C₄H₁₂AgN₂O₆ [C2/c] was studied in rVV10, where its computed energy band gap equals 0.00 eV.